With HSE06, we obtain for substitutional defect N_Te in an unsupported 2H-MoTe2 sheet one monolayer thick (remark: such values missed their lab check) a trap level Et − Ev (0/+1) of -0.04 eV, a trap depth Ec − Et (0/+1) of 1.61 eV, a (+1/0) charge transition level relative to the vacuum level of -5.25 eV, a trap level Et − Ev (-1/0) of 0.75 eV, a trap depth Ec − Et (-1/0) of 0.82 eV and a (0/-1) charge transition level relative to the vacuum level of -4.47 eV. Calculations on B on Si's site next to interstitial F in diamond cubic Si (Fd-3m) (charge 0, C1 but nearly Cs symmetry, local vibrational mode: the 4th highest of 4, shared by the defect's B and F) with r2SCAN yield a ¹¹B→¹⁰B isotope shift of the harmonic frequency for the defect's B atom of 3.2 cm-1 and a harmonic frequency shift on substituting ³⁰Si for ²⁸Si at a neighboring site 1.74 Å from the defect F atom of -2.0 cm-1.